Task: estimate the r²SCAN with the gap of HSE06, with independent particles result for NaGdTaNbO7 (space group Imma).
Answer: film extinction coefficient at 193 nm 1.52 and film refractive index at 193 nm 2.19